Simulation summary

When TiLu2O5(210) (#62) (4 O termination above O, from the bulk band edges) is calculated with hybrid DFT (HSE06), the VBM depth below vacuum is 7.4 eV. When Al3Sc(10-11) (#166) (a half-occupied layer of ScAl termination above Sc) is calculated with DFT (r2SCAN), the half the trace of the surface stress tensor (tensile positive) is 1.5 N/m. When a bromine vacancy in GaPoBr (#14) (Δμ at the growth limit of lowest defect ΔH_f) is calculated with r2SCAN+rVV10 with HSE06 band edges, the formation energy with the Fermi level at midgap is 1.31 eV. When substitutional zirconium on the lanthanum site in orthorhombic perovskite ScLaO3 is calculated with hybrid DFT (HSE06), the donor level (+/0) above E_v is 5.03 eV, the donor level (+/0) below E_c is 0.82 eV, the acceptor level (0/−) above E_v is 5.64 eV and the acceptor level (0/−) below E_c is 0.21 eV. We ran hybrid DFT (HSE06) on substitutional titanium on the indium site next to substitutional carbon on the oxygen site in bixbyite In2O3 (remark: the host may rearrange around C_O–Ti_In(+5); C_O–Ti_In(+5) may not be converged) and found that its net spin magnetic moment m_s at defect charge +5 is 0 μB. We ran DFT (r2SCAN) on the (001) surface of Cu3FeS4 (I-42m) (ending in half a plane of Cu over 2 S) and found that its outward shift δz of outer Cu atoms with respect to mid-slab is -2.00 Å. We ran DFT (r2SCAN) on the (110) surface of Ta3Ge (P42/n) (ending in Ta over Ta and TaGe) and found that its half the trace of the surface stress tensor (tensile positive) is 0.4 N/m. We ran DD-RSH-CAM on an interstitial hydrogen atom in CdMgTe2 (#160) and found that its transition level (+/−) above E_v is 1.42 eV and its transition level (+/−) below E_c is 1.34 eV. When Ba2SiTe2Se2(011) (#11) (BaTe termination above Se, from the bulk band edges) is calculated with r2SCAN+rVV10, the electron affinity χ is 2.6 eV. We ran DFT (r2SCAN) on a random alloy of Cu0.746Rh0.254 (Fm-3m) and found that its energy of mixing is 27.7 meV per atom, its symmetric Margules parameter W is 0.146 eV per shared site, its crystallographic density D_x is 10.05 g cm⁻³ and its deviation from Vegard's law, (V − V_Vegard)/V_Vegard is 1.3 %. We ran r2SCAN+rVV10 with HSE06 band edges on substitutional praseodymium on the cadmium site in Cd4TeSeS2 (#121) (Δμ at the growth limit of lowest defect ΔH_f) and found that its formation energy with the Fermi level at midgap is 0.84 eV. We ran r2SCAN with HSE06 band edges on substitutional magnesium on the scandium site in Sc2C3N6 (#167) (remark: further charges may be stable) and found that its ZPL energy for electron capture by the 0 charge state is 3.66 eV, its relaxation energy for electron capture in charge state 0 is 0.73 eV, its mean phonon energy E_ph for capture of an electron by the 0 charge state is 66 meV, its S (Huang–Rhys, lower bound) for e⁻ capture at q = 0 is 11.0, its classical NMP barrier (e⁻ capture, initial charge state 0) is 2.92 eV and its emission peak energy for radiative electron capture in charge state 0 is 2.93 eV. When the (010) surface of AsS2 (P-1) (ending in S over S and As) is calculated with r2SCAN+rVV10, the surface energy σ is 0.1 J/m^2. When SnIn2ZnAs4(101) (#121) (a half-occupied layer of Zn termination above As, from the bulk band edges) is calculated with hybrid DFT (HSE06), the electron affinity χ is 4.6 eV. We ran r2SCAN+rVV10 on Bi5TiLa3(0001) (#193) (TiBi2 termination above La3Bi3) and found that its vacuum work function is 4.0 eV. When the (010) surface of ZnSeO4·H2O (C2/c) (ending in 2 O over 2 H, from the bulk band edges) is calculated with DFT (r2SCAN), the VBM depth below vacuum is 8.9 eV. When an interstitial hydrogen atom next to an interstitial hydrogen atom in MgO is calculated with DFT (r2SCAN), the metastable double donor level (2+/+) above E_v is 3.41 eV, the metastable donor level (+/0) above E_v is 1.80 eV and the metastable double acceptor level (−/2−) above E_v is 4.05 eV. When the (001) surface of Ba2Cu2FeF12 (P-1) (ending in half a plane of F over half a plane of F and Cu) is calculated with DFT (r2SCAN), the local moment on the copper atoms nearest the surface is 0.44 μB and the local moment on the iron atoms nearest the surface is 3.91 μB. We ran r2SCAN+rVV10 on MnAsTe4 (P2/m) and found that its net magnetic moment of the monolayer is 2.71 μB per formula unit, its out-of-plane distance between a layer's outermost nuclei is 3.32 Å, its bulk interlayer spacing is 6.32 Å and its minimum interatomic separation between neighbouring layers is 3.56 Å. We ran DFT (r2SCAN) on the (0001) surface of CeB2C (R-3m) (ending in half a plane of Ce over Ce and B6C3) and found that its local moment on the cerium atoms nearest the surface is 0.98 μB. When substitutional potassium on the barium site in Y2BaSi2O7F2 (#2) (Δμ at the growth limit of lowest defect ΔH_f) is calculated with r2SCAN with HSE06 band edges (remark: further charges may be stable), the charge-state 0 formation energy (E_F at the VB maximum) is 1.41 eV and the charge-state -1 formation energy (E_F at the VB maximum) is 2.77 eV. When Cl on O's site in Hf3O3N2 (Cm) (site 2a at 0.91 0 0.82) is calculated with hybrid DFT (HSE06), the donor level (+/0) above E_v is 3.47 eV, the donor level (+/0) below E_c is 1.07 eV, the acceptor level (0/−) above E_v is 3.73 eV and the acceptor level (0/−) below E_c is 0.81 eV. We ran hybrid DFT (HSE06) on an antimony vacancy next to substitutional silicon on the antimony site in GaSb (remark: Si_Sb–v_Sb(-2) can rearrange into a lower defect; the host may rearrange around Si_Sb–v_Sb(-2); Si_Sb–v_Sb can rearrange into a lower defect) and found that its net spin magnetic moment m_s at defect charge -2 is 0 μB. When a cadmium-on-silver antisite defect in CdAg2SiSe4 (#121) (Δμ at the growth limit of lowest defect ΔH_f) is calculated with r2SCAN+rVV10 with HSE06 band edges, the formation energy with the Fermi level at midgap is 0.27 eV. When the (11-20) surface of ternary skutterudite Rh2Ge3Se3 (R-3) (ending in Se over Ge, from the bulk band edges) is calculated with hybrid DFT (HSE06), the electron affinity χ is 4.0 eV. We ran r2SCAN+rVV10 with HSE06 band edges on substitutional samarium on the calcium site in CuYCaTeSe2 (#63) (remark: 4f levels left out) and found that its donor level (+/0) above E_v is 1.42 eV and its donor level (+/0) below E_c is 0.05 eV. When a lead interstitial in β-PbO (#57) (Δμ at the growth limit of lowest defect ΔH_f) is calculated with r2SCAN+rVV10 with HSE06 band edges (remark: further charges may be stable), the charge-state +4 formation energy (E_F at the VB maximum) is -1.42 eV, the charge-state +3 formation energy (E_F at the VB maximum) is -0.94 eV, the charge-state +2 formation energy (E_F at the VB maximum) is -0.35 eV, the charge-state +1 formation energy (E_F at the VB maximum) is 1.71 eV and the charge-state 0 formation energy (E_F at the VB maximum) is 3.85 eV. When the (10-10) surface of PrPdPb (P-62m) (ending in Pr over Pd) is calculated with DFT (r2SCAN), the surface energy σ is 1.1 J/m^2. We ran hybrid DFT (HSE06) on Sn2In2S5 (#12) and found that its calculated band gap of the monolayer is 1.30 eV. We ran DFT (r2SCAN) on B2 AgLa(100) (a half-occupied layer of Ag termination above La) and found that its outward shift δz of outer Ag atoms with respect to mid-slab is -0.13 Å. When Se on Sb's site in Ti2FePtSb2 (I-42d) is calculated with r2SCAN with HSE06 band edges (remark: further charges may be stable), the unpaired electron number in the q = +1 state is 0.00 and the unpaired electron number in the q = 0 state is 1. When a fluorine vacancy in AlZnAg2F7 weberite (site 4e, (x, y, z) = (0, 0.25, 0.86), μ limit with the lowest defect E_form) is calculated with r2SCAN with HSE06 band edges, the charge-state +1 formation energy (E_F at the VB maximum) is -0.85 eV, the charge-state 0 formation energy (E_F at the VB maximum) is 2.40 eV and the charge-state -1 formation energy (E_F at the VB maximum) is 4.52 eV.